First-principles data

Pt2Mo-type MoNi2 (Immm), -4.5% biaxial strain in the (001) plane, other dimensions held; DFT (r2SCAN); softest optical mode frequency at q = 0 (negative if unstable): 189.4 cm-1